Computed values

With PBE0-D3(BJ)/SMD//B3LYP-D4, we obtain for the aqueous cleavage of the Sn-O bond of Sn(CH3)(OH)2-OSn(OH)2CH3 (a cluster model of a tin-oxo resist) by water (extra explicit H2O: 3, medium: pure water, reaction: hydrolysis) (remark: this method missed its lab check; the metal has fewer neighbors than in many solids, so may react far more easily than its film; the metal may hold too few waters; ωB97M-V's barriers on metals are below measured ones; forms with a further bridge, which can be much lower, were left out) an activation free energy at 25 °C (largest rise from the reactants or any earlier minimum) of 22.6 kJ/mol and a common logarithm of the transition-state theory (TST) rate per bond per second in pure water at 25 °C of 8.8.
With PBE0-D3(BJ)/SMD//B3LYP-D4, we obtain for the aqueous cleavage of the Si-O bond of SiF-O at a corner of the prism Si6O9, on the edge between its two triangles, whose other corners bear H (a cluster model of SiO2) by F⁻ (3 further explicit waters, etchant at 1 mol/L, an alternative to the lowest path found, associative path) (remark: this method missed its lab check) an activation free energy at 25 °C (largest rise from the reactants or any earlier minimum) of 61.8 kJ/mol.